DFT results

ReMo3S8 [P-6m2] / rev-vdW-DF2 / average volume per atom: 18 Å3/atom
Pd4Rh5 [I4/mmm] / DFT (PBEsol) / average volume per atom: 14 Å3/atom
Al2Cu2PtRh [Fmm2] / hybrid DFT (HSE06) / average volume per atom: 14 Å3/atom
Co2TiSi6 [P-3m1], -1% biaxial strain parallel to (11-20) / DFT (r2SCAN) / average volume per atom: 14 Å3/atom